Calculated properties

## O2 interstitial in amorphous Ga2O3
HSE06 (relaxed in HSE06) results
remark: a learned potential made the glass; not checked against measurements; only 4 of 8 sites gave a value; it may sooner change its charge at most sites; a lower hop is often missed; one hop doesn't show how mobile it is; the sites that gave a value needn't be typical
site-to-site standard deviation of the lowest activation energy for a single O2 hop (sites beside voids, charge 0): 0.78 eV